Calculated properties

| formula | space group | system | method | remark | result |
|---|---|---|---|---|---|
| LaCuO3 | R-3c | Mg substituting for La, 12.5% Mg | SCAN+rVV10 | doubtful | D(E) averaged from about 0.4 eV below to about 0.4 eV above E_F 0.240 states/eV per atom |
| rhombohedral KIrS2 | R-3m | neutral vacant Ir site, 28-atom host supercell, chemical potentials taken from the elemental phases | r2SCAN meta-GGA | - | defect formation enthalpy ΔH_f 3.03 eV |
| cubic CaSiO3 perovskite | Pm-3m | Pb substituting for Ca, 25% Pb | r2SCAN meta-GGA | - | calculated largest spacing between adjacent energy levels near the Fermi level 4.360 eV; calculated HOMO-LUMO gap 4.360 eV |
| monoclinic Cd4HgS3Te2 | Cm | - | HSE06 hybrid DFT | - | calculated largest spacing between adjacent energy levels near the Fermi level 0.980 eV; calculated HOMO-LUMO gap 0.980 eV |
| orthorhombic Na3AsS4 | Pmn21 | - | N12 | - | cell volume per atom 26.6 Å³ per atom |
| La4In2O | I4/mmm | - | DFT (PBEsol) | - | elastic modulus C33 67.20 GPa; elastic modulus C44 7.52 GPa; Hill-averaged Poisson ratio 0.360; polycrystalline longitudinal sound velocity 3.484 km/s; isotropic aggregate V_S 1.631 km/s; θ_D from elastic constants 178.4 K |
| Ca6ZnGa | I4/mmm | (100) surface, 5.2 Å film | r2SCAN meta-GGA | - | electron work function 2.95 eV |
| Ti2PtSe6 | P-31m | - | vdW-DF2 | - | cell volume per atom 25.2 Å³ per atom |
| tetragonal Hf3NbCN2 | I4mm | W replacing Hf (4-fold site), substitution level 1/15 | HISS | - | D(E) averaged from about 0.4 eV below to about 0.4 eV above E_F 0.301 states/eV per atom |
| Ca2BiF | P4/nmm | (100) surface, 11.6 Å film | r2SCAN meta-GGA | - | surface formation energy 0.67 J m⁻² |
| orthorhombic V2MnSi6 | C222 | - | DFT (PBEsol) | - | unit-cell parameter a 4.438 Å; unit-cell edge length b 7.766 Å; cell length c 6.334 Å; D_calc 4.949 g/cm3; nearest-neighbor distance averaged over all atoms 2.459 Å; mean bond length at the Si site for 10-fold coordination 2.534 Å |
| Te4O9 | R-3 | Mg substituting for Te (6-fold site), 1 in 8 | MACE-MPA-0 (machine-learned potential) | doubtful: it includes the strain energy of another functional's geometry | substitutional energy 1.53 eV |